Computed values

| Crystal | Symmetry | Case | Method | Remark | Result |
|---|---|---|---|---|---|
| Al4NAsSb2 | R3m | - | PBE | - | DOS within ~0.2 eV of E_F 0.194 states/eV per atom |
| Ga3Pb | Pm-3m | - | PBE | doubtful | DOS within ~0.2 eV of E_F 0.347 states/eV per atom; avg. Fermi velocity v_F 12.88 10⁵ m/s |
| Ti2Pd | I4/mmm | on the lattice of Hf2Pd | PBE | - | DOS within ~0.2 eV of E_F 0.930 states/eV per atom; avg. Fermi velocity v_F 2.986 10⁵ m/s; direction-averaged ω_p 3.743 eV; ω_p (basal plane) 3.843 eV; Drude ħω_p (c-axis component) 3.533 eV; direction-averaged ρλ 12.64 10⁻¹⁶ Ω m² |
| T′-La2PdO4 | I4/mmm | - | AM05 | - | DOS within ~0.2 eV of E_F 0.274 states/eV per atom |
| MnFePd3Ni3 | P4mm | -0.5% biaxial strain in the (001) plane | r²SCAN+rVV10 | - | DOS within ~0.2 eV of E_F 0.507 states/eV per atom; spin polarization near E_F -43.23 %; highest spin moment of any atom 3.942 μ_B |
| W | - | -1.5% biaxial strain in the (001) plane | WC | - | DOS within ~0.2 eV of E_F 0.464 states/eV per atom; avg. Fermi velocity v_F 8.213 10⁵ m/s |
| GaGeSbSe4 | I-4m2 | - | PBEsol | - | DOS within ~0.2 eV of E_F 0.298 states/eV per atom |
| Ni2Ge | P6_3/mmc | +2% biaxial strain in the (0001) plane, other dimensions held | PBE | - | DOS within ~0.2 eV of E_F 0.661 states/eV per atom; strain energy 12.28 meV/atom; ⟨σ_∥⟩ (tension positive) 8.277 GPa |
| TaMoSeTe3 | - | two-dimensional crystal, +2% uniaxial strain in its plane, at right angles to a shortest lattice vector | PBEsol | - | DOS within ~0.2 eV of E_F 0.810 states/eV per atom; strain energy 3.118 meV/atom; uniaxial stress as force per unit width (positive for tension) 1.485 N/m |
| HfTiSi4 | Amm2 | - | LDA (VWN) | - | DOS within ~0.2 eV of E_F 0.240 states/eV per atom |
| MnFeNi6 | P4/mmm | +2.4% biaxial strain in the (110) plane | SCAN | - | DOS within ~0.2 eV of E_F 0.442 states/eV per atom; spin polarization near E_F -32.07 %; highest spin moment of any atom 3.752 μ_B |
| YLuSbBi | R3m | on the lattice of YLuAsBi | WC | - | DOS within ~0.2 eV of E_F 0.160 states/eV per atom; avg. Fermi velocity v_F 7.891 10⁵ m/s |
| MoSiC2 | R3m | - | revTPSS | - | DOS within ~0.2 eV of E_F 0.383 states/eV per atom; avg. Fermi velocity v_F 3.078 10⁵ m/s |
| CrFePt3Ni3 | P-4m2 | - | MS2 | - | DOS within ~0.2 eV of E_F 0.824 states/eV per atom; spin polarization near E_F 29.38 %; highest spin moment of any atom 3.275 μ_B |
| rock-salt CrN | - | -3% uniaxial strain along [111] | PBEsol | not the ground state; doubtful: the average over energy may be far from the value at the Fermi level itself, and can even change the other way | DOS within ~0.2 eV of E_F 1.133 states/eV per atom |
| Cd2BiPTe6 | P31m | - | PBE+D3(BJ) | - | DOS within ~0.2 eV of E_F 0.463 states/eV per atom |